DFT results

Al3Zr (I4/mmm), antisite disorder, D023 structure, long-range order parameter 0.90, where 1 is ordered and 0 random
functional: GGA-PBEsol
typical distance from Zr to the nearest Zr: 3.95 Å
typical distance from Zr to the nearest Al: 2.82 Å
typical distance from Al to the nearest Al: 2.81 Å